First-principles data

| Compound | Symmetry | System | Functional | Remark | Result | experiment |
|---|---|---|---|---|---|---|
| V4FeZn | P4/mmm | - | MACE-MPA-0 (machine-learned potential) | - | Voigt–Reuss–Hill shear modulus 61.27 GPa; aggregate Young's modulus Y (VRH) 165.4 GPa; C11 228.4 GPa; C12 139.5 GPa; C13 162.0 GPa; C33 296.2 GPa | - |
| hexagonal Mg2Ni | P6222 | +0.75% shear strain between [11-20] and [1-100] | DFT-r2SCAN | - | average distance from each atom to its closest neighbor 2.617 Å; minimum first-shell coordination distance d_min of Mg 2.624 Å; largest Mg–ligand distance in the first coordination shell 3.363 Å | - |
| SnGe4SiN8 | Pm | shear strain of +5.4% between the [100] and [010] directions | DFT (LDA) | - | calculated bandgap energy 1.91 eV | - |
| Sc4GaN5 | I-4m2 | - | vdW-DF-C09 | - | calculated bandgap energy 2.17 eV | - |
| Co6Fe3Al2In | Immm | - | PBEsol+DMFT | - | calculated bandgap energy 0.00 eV | - |
| TiPtS2Se2 | P-3m1 | - | rVV10 | - | E_form -0.85 eV/atom | - |
| Co2Ni3Cu2Al7 | Amm2 | (010) biaxial strain, ε = -1% | DFT-PBEsol | - | volume per atom 11.7 A^3/atom | - |
| LaIrSi2 | Cmcm | - | DFT-PBEsol | - | E_form -0.98 eV/atom | - |
| Cu9InSn2 | P-6m2 | - | AM05 | - | DOS within ~0.4 eV of EF 0.343 states/eV per atom | - |
| SrSiNbVO8 | P3 | - | LC-ωPBE | - | calculated bandgap energy 10.08 eV | - |
| C2N2Se4 | P21/c | - | HSE06+D3(BJ) | - | calculated bandgap energy 2.75 eV | - |
| IrCoZnGa | F-43m | - | DFT-PBEsol | without LO-TO splitting | maximum zone-center phonon frequency (no LO-TO splitting) 231 cm-1 | - |
| Hf2ZrSnO8 | I-42m | - | SevenNet-0 (machine-learned potential) | - | lowest ω_opt(Γ) (< 0 if imaginary) -43.08 cm-1 | - |
| Rh2B3 | P63/mmc | - | DFT-PBEsol | - | C33 592.6 GPa; C44 132.8 GPa; Voigt-Reuss-Hill Poisson ratio ν_VRH 0.353; polycrystalline longitudinal sound velocity 6.950 km s⁻¹; transverse elastic wave velocity in the polycrystal 3.317 km s⁻¹; Debye temperature from elastic wave velocities 522.6 K | - |
| ScPtCuZn | F-43m | - | vdW-DF3-opt1 | - | DOS within ~0.2 eV of EF 0.498 states/eV per atom; mean carrier speed at the Fermi energy 6.396 10⁵ m/s | - |
| ordered Ta0.5Nb0.5Sn2 | I422 | - | DFT-r2SCAN | - | DOS within ~0.2 eV of EF 0.550 states/eV per atom | - |
| C7H4NiO2S7 | C2/c | - | vdW-DF-cx | - | average electron effective mass 3.73 m_e | - |
| Hg2Be3Se5 | R3m | - | SevenNet-0 (machine-learned potential) | - | B0 59 GPa | - |
| VCrMnGe | F-43m | - | DFT-PBEsol | doubtful | DOS within ~0.2 eV of EF 0.806 states/eV per atom; mean carrier speed at the Fermi energy 2.013 10⁵ m/s; DOS spin polarization near EF -70.53 %; Voigt–Reuss–Hill shear modulus 93.64 GPa; aggregate Young's modulus Y (VRH) 246.4 GPa; C11 304.5 GPa | - |
| ZnWS4 | C2/c | - | DFT-HSE06 | - | calculated bandgap energy 0.47 eV | - |
| wurtzite GaP | P63mc | at 4 GPa | DFT (LDA) | - | reciprocal of the direction-averaged inverse hole effective mass 0.271 m_e | GaP (F-43m) at ambient pressure: hole mass = 0.6 m_e (weighted average) |
| ScNiBi2 | P4/nmm | - | DFT-PBEsol | - | E_form -0.38 eV/atom | - |
| La3Cu2Ga4 | C2/m | - | DFT-r2SCAN | - | ⟨d⟩ from the Ga site to its 3 NNs 2.623 Å | - |
| Nb2Mo2CN2 | Imm2 | - | SevenNet-0 (machine-learned potential) | - | lowest ω_opt(Γ) (< 0 if imaginary) 71.46 cm-1 | - |